- BaZrP$_2$ (R$\bar{3}$m, rhombohedral): HSE06 calculated bandgap 0.00 eV
- GaAl$_4$B$_3$P$_8$ (Cm, monoclinic): r2SCAN+D3(BJ) (remark: doubtful: it includes the strain energy of another functional's geometry) formation enthalpy -0.36 eV/atom
- ScVO$_3$(0001) surface (R$\bar{3}$, rhombohedral), 9.3 Å film: AM05 (remark: doubtful: it includes the strain energy of another functional's geometry) γ$_{surf}$ 1.08 J m-2
- In$_2$GaN$_3$ (R3, rhombohedral), neutral vacancy on the indium sublattice (site 1 of 2), 24-atom cell, from the pure elements: SevenNet-0+D3(BJ) (machine-learned potential) E$_f$ 6.08 eV
- GaAl3N3P (Amm2): HSE06 calculated maximum gap around the Fermi energy 0.335 eV, calculated gap between the highest occupied and lowest unoccupied levels 0.335 eV
- 4Hb-TaS$_2$, tin at the tantalum position (site 2 of 2), 1 in 12: r2SCAN+SOC average DOS within approximately ±0.4 eV of the Fermi level 0.492 states/eV per atom
- ScNiP(001) surface (Pnma, orthorhombic), 14.0 Å film: PBEsol calculated bandgap 0.00 eV
- Al$_7$P$_4$Sb$_3$ (R3, rhombohedral), neutral vacancy on the antimony sublattice, 42-atom cell, from the pure elements: MS-B86bl (remark: doubtful: it includes the strain energy of another functional's geometry) E$_f$ 3.40 eV
- Co$_4$Pt$_5$Ni$_4$ (I4/m, tetragonal): r2SCAN average DOS within approximately ±0.4 eV of the Fermi level 0.863 states/eV per atom, spin polarization P close to the Fermi level -64.38 %, highest spin moment of any atom 2.156 μB
- ordered W$_{0.5}$Mo$_{0.5}$S$_{1.5}$Se$_{0.5}$, indium at the tungsten position in a sheet, 1 in 6: r2SCAN (remark: doubtful: the moment doesn't fit the electron count, so bands are partly filled on this k-mesh) total magnetization of the cell 1.5 μB, highest spin moment of any atom 0.369 μB
- SrPdP(100) surface (I4$_1$md, tetragonal), 10.5 Å film: LDA electron work function 2.95 eV
- Zn$_3$Al$_2$Zr$_3$N$_8$ (Cm, monoclinic), phosphorus at the nitrogen position (site 5 of 6), 1 in 16: r2SCAN energy of substitution 0.75 eV
- B4PAs2Sb (R3m), Ge substituting for B (next to 4 As), 1 in 16: r2SCAN+rVV10 (remark: doubtful: it includes the strain energy of another functional's geometry) energy of substitution 2.24 eV
- Rh$_3$S$_8$ (R$\bar{3}$, rhombohedral), neutral sulfur self-interstitial, 33-atom cell: BEEF-vdW average DOS within approximately ±0.4 eV of the Fermi level 0.374 states/eV per atom
- Ti3ZnN2 (P63/mmc), neutral Zn vacancy, 48-atom cell, from the pure elements: r2SCAN E$_f$ 2.55 eV
- Sr$_3$Fe$_2$SnO$_9$ (P$\bar{3}$, trigonal), neutral vacancy on the strontium sublattice (site 1 of 2), 45-atom cell: r2SCAN+rVV10 average DOS within approximately ±0.4 eV of the Fermi level 0.174 states/eV per atom, spin polarization P close to the Fermi level 39.30 %, total magnetization of the cell 22 μB, highest spin moment of any atom 3.100 μB